- BaIrNiCu (R3m, No. 160), (11-20) face, 8.4-Å-thick slab: DFT-LDA (remark: doubtful: it includes the strain energy of another functional's geometry) surface formation energy 1.60 J/m2
- Hf2CrN3 (I4/mmm, No. 139), (001) face, 13.1-Å-thick slab: HSEsol calculated bandgap energy 0.00 eV
- Sr2Pd4PSb3 (P-4m2, No. 115), Te on the P site, 1 out of 4: HSEsol density of states within about 0.4 eV of the Fermi energy 0.375 states/eV per atom
- Co5Pt6Cu, (010) thin film, ~11 Å slab cut parallel to the {110} planes of the tetragonal parent structure: DFT (PBEsol) a-axis length 3.773 Å, b-axis length 7.285 Å, avg. NN distance rNN 2.554 Å, thickness between the outermost atoms 9.455 Å